Simulation summary

Q: What does LAK on r²SCAN geometries give for a Zn atom (bonded to 4 O; 2.89 Å from the defect) at an O vacancy (charge 0; the missing O was bonded to 2 In and 1 Zn; nearest metals In at 1.8 Å, In at 1.8 Å, Zn at 2.9 Å, Zn at 3.4 Å and Ga at 3.6 Å) in a-InGaZnO4 (remark: such values missed their lab check; a learned potential made the glass)?
A: The ⁶⁷Zn quadrupolar coupling constant C_Q is -18.5 MHz.